First-principles data

HSE06 gives Ti on Hf's site next to a vacancy of Hf in HfSiO4 in I41/amd (in its lowest form at each charge) (remark: not checked against measurements) a change in charged-state formation energy at EF = VBM, q = -2, hydrostatic ΔV/V = -1.5% of -13 meV, a change in charged-state formation energy at EF = VBM, q = -2, hydrostatic ΔV/V = +1.5% of -71 meV, a ΔE_form (-2% biaxial strain, (001) plane, q = -2, EF at VBM) of -286 meV, a ΔE_form (+2% biaxial strain, (001) plane, q = -2, EF at VBM) of -284 meV, a change in defect formation energy at -1% strain under uniaxial stress along [100] for charge state -2, most favorable orientation, Fermi level at the VBM of -102 meV and a change in defect formation energy at +1% strain under uniaxial stress along [100] for charge state -2, most favorable orientation, Fermi level at the VBM of -91 meV.
HSE06 predicts that a Be substitutional adjacent to a C vacancy in diamond (C) (global-minimum configuration found for each charge state) has a change in charged-state formation energy at EF = VBM, q = -1, hydrostatic ΔV/V = -1.5% of 26 meV, a change in charged-state formation energy at EF = VBM, q = -1, hydrostatic ΔV/V = +1.5% of -44 meV, an E_f(ε) − E_f(0) for charge state q = -1 with EF at the VBM, biaxial strain ε = -2% in the (001) plane, most favorable orientation of -230 meV, an E_f(ε) − E_f(0) for charge state q = -1 with EF at the VBM, biaxial strain ε = +2% in the (001) plane, most favorable orientation of -488 meV, a change in defect formation energy at -1% strain under uniaxial stress along [110] for charge state -1, most favorable orientation, Fermi level at the VBM of -154 meV and a change in defect formation energy at +1% strain under uniaxial stress along [110] for charge state -1, most favorable orientation, Fermi level at the VBM of -224 meV.
HSE06 gives Sc replacing Si in 3C-SiC (global-minimum configuration found for each charge state) (remark: the spin is unsure; not checked against measurements) a change in charged-state formation energy at EF = VBM, q = +1, hydrostatic ΔV/V = -1.5% of 201 meV, a change in charged-state formation energy at EF = VBM, q = +1, hydrostatic ΔV/V = +1.5% of -198 meV and a change in defect formation energy at +1% strain under uniaxial stress along [110] for charge state +1, most favorable orientation, Fermi level at the VBM of -65 meV.
HSE06 gives Li replacing Mg adjacent to Li replacing Mg in periclase (MgO) (global-minimum configuration found for each charge state) (remark: the supercell may bias an open shell's anisotropy; not checked against measurements) a formation energy change ΔE_form of the defect in charge state 0 for a -1.5% hydrostatic change in cell volume of 14 meV, a formation energy change ΔE_form of the defect in charge state 0 for a +1.5% hydrostatic change in cell volume of -22 meV, a strain-induced change in formation energy of the defect in charge state 0, most favourable orientation, (001) biaxial strain of -2% of -33 meV, a strain-induced change in formation energy of the defect in charge state 0, most favourable orientation, (001) biaxial strain of +2% of -112 meV, a ΔE_form (-1% strain, uniaxial stress ∥ [110], q = 0, most stable orientation) of -38 meV and a ΔE_form (+1% strain, uniaxial stress ∥ [110], q = 0, most stable orientation) of -77 meV.
HSE06 gives Mg replacing In adjacent to N replacing O in bixbyite In2O3 (global-minimum configuration found for each charge state) (remark: the supercell may bias an open shell's anisotropy; not checked against measurements) a change in charged-state formation energy at EF = VBM, q = +1, hydrostatic ΔV/V = -1.5% of -5 meV, a change in charged-state formation energy at EF = VBM, q = +1, hydrostatic ΔV/V = +1.5% of -5 meV, an E_f(ε) − E_f(0) for charge state q = +1 with EF at the VBM, biaxial strain ε = -2% in the (001) plane, most favorable orientation of -107 meV, an E_f(ε) − E_f(0) for charge state q = +1 with EF at the VBM, biaxial strain ε = +2% in the (001) plane, most favorable orientation of -68 meV, a change in defect formation energy at -1% strain under uniaxial stress along [110] for charge state +1, most favorable orientation, Fermi level at the VBM of -55 meV and a change in defect formation energy at +1% strain under uniaxial stress along [110] for charge state +1, most favorable orientation, Fermi level at the VBM of -14 meV.
HSE06 gives Be on Al's site next to Li on Al's site in wurtzite AlN in P63mc (in its lowest form at each charge) (remark: not checked against measurements) a change in charged-state formation energy at EF = VBM, q = -1, hydrostatic ΔV/V = -1.5% of -11 meV, a change in charged-state formation energy at EF = VBM, q = -1, hydrostatic ΔV/V = +1.5% of -4 meV, a ΔE_form (-2% biaxial strain, (001) plane, q = -1, EF at VBM) of 196 meV, a ΔE_form (+2% biaxial strain, (001) plane, q = -1, EF at VBM) of -309 meV, a change in defect formation energy at -1% strain under uniaxial stress along [100] for charge state -1, most favorable orientation, Fermi level at the VBM of 34 meV and a change in defect formation energy at +1% strain under uniaxial stress along [100] for charge state -1, most favorable orientation, Fermi level at the VBM of -66 meV.
HSE06 gives Pt on Si's site next to Te on Si's site in diamond cubic Si in Fd-3m (in its lowest form at each charge) a change in charged-state formation energy at EF = VBM, q = +2, hydrostatic ΔV/V = -1.5% of 104 meV, a change in charged-state formation energy at EF = VBM, q = +2, hydrostatic ΔV/V = +1.5% of -102 meV, an E_f(ε) − E_f(0) for charge state q = +2 with EF at the VBM, biaxial strain ε = -2% in the (001) plane, most favorable orientation of 287 meV, an E_f(ε) − E_f(0) for charge state q = +2 with EF at the VBM, biaxial strain ε = +2% in the (001) plane, most favorable orientation of 103 meV, a change in defect formation energy at -1% strain under uniaxial stress along [110] for charge state +2, most favorable orientation, Fermi level at the VBM of 124 meV and a change in defect formation energy at +1% strain under uniaxial stress along [110] for charge state +2, most favorable orientation, Fermi level at the VBM of -30 meV.
HSE06 gives interstitial F adjacent to interstitial F in cubic CaF2 (global-minimum configuration found for each charge state) (remark: the spin is unsure; the supercell may bias an open shell's anisotropy; not checked against measurements) a change in charged-state formation energy at EF = VBM, q = +1, hydrostatic ΔV/V = -1.5% of 164 meV, a change in charged-state formation energy at EF = VBM, q = +1, hydrostatic ΔV/V = +1.5% of -161 meV, an E_f(ε) − E_f(0) for charge state q = +1 with EF at the VBM, biaxial strain ε = -2% in the (001) plane, most favorable orientation of 370 meV, an E_f(ε) − E_f(0) for charge state q = +1 with EF at the VBM, biaxial strain ε = +2% in the (001) plane, most favorable orientation of -220 meV, a change in defect formation energy at -1% strain under uniaxial stress along [110] for charge state +1, most favorable orientation, Fermi level at the VBM of 36 meV and a change in defect formation energy at +1% strain under uniaxial stress along [110] for charge state +1, most favorable orientation, Fermi level at the VBM of -37 meV.
PBEsol gives Be replacing Zr in cubic ZrN (remark: not checked against measurements) a change in defect formation energy at -1.5% volumetric strain under hydrostatic deformation of -106 meV, a change in defect formation energy at +1.5% volumetric strain under hydrostatic deformation of 92 meV, an E_f(ε) − E_f(0) for biaxial strain ε = -2% in the (001) plane of -297 meV, an E_f(ε) − E_f(0) for biaxial strain ε = +2% in the (001) plane of 138 meV, a strain-induced shift in formation energy, uniaxial stress along [100], ε = -1% of -55 meV and a strain-induced shift in formation energy, uniaxial stress along [100], ε = +1% of 35 meV.
HSE06 predicts that Mg on Al's site next to Si on Al's site in θ-Al2O3 in C2/m (in its lowest form at each charge) (remark: not checked against measurements) has a formation energy change ΔE_form of the defect in charge state 0 for a -1.5% hydrostatic change in cell volume of 58 meV, a formation energy change ΔE_form of the defect in charge state 0 for a +1.5% hydrostatic change in cell volume of -60 meV, a change in defect formation energy at -2% biaxial strain in the (001) plane for charge state 0 of 176 meV, a change in defect formation energy at +2% biaxial strain in the (001) plane for charge state 0 of -187 meV, a change in defect formation energy at -1% strain under uniaxial stress along [100], charge state 0 of 30 meV and a change in defect formation energy at +1% strain under uniaxial stress along [100], charge state 0 of -31 meV.
HSE06 predicts that Nb replacing Hf adjacent to F at an interstitial site in monoclinic HfO2 in P21/c (global-minimum configuration found for each charge state) (remark: the supercell may bias an open shell's anisotropy; not checked against measurements) has a change in charged-state formation energy at EF = VBM, q = +1, hydrostatic ΔV/V = -1.5% of -71 meV, a change in charged-state formation energy at EF = VBM, q = +1, hydrostatic ΔV/V = +1.5% of 50 meV, a ΔE_form (-2% biaxial strain, (001) plane, q = +1, EF at VBM) of -145 meV, a ΔE_form (+2% biaxial strain, (001) plane, q = +1, EF at VBM) of 46 meV, a formation energy relative to the unstrained crystal at -1% strain under [100] uniaxial stress, charge +1, Fermi energy at the valence band edge of -84 meV and a formation energy relative to the unstrained crystal at +1% strain under [100] uniaxial stress, charge +1, Fermi energy at the valence band edge of 77 meV.
HSE06 predicts that Cd replacing Ga adjacent to H at an interstitial site in zincblende GaP (global-minimum configuration found for each charge state) (remark: not checked against measurements) has a formation energy change ΔE_form of the defect in charge state 0 for a -1.5% hydrostatic change in cell volume of 148 meV, a formation energy change ΔE_form of the defect in charge state 0 for a +1.5% hydrostatic change in cell volume of -145 meV, a strain-induced change in formation energy of the defect in charge state 0, most favourable orientation, (001) biaxial strain of +2% of -242 meV, a ΔE_form (-1% strain, uniaxial stress ∥ [110], q = 0, most stable orientation) of 51 meV and a ΔE_form (+1% strain, uniaxial stress ∥ [110], q = 0, most stable orientation) of -64 meV.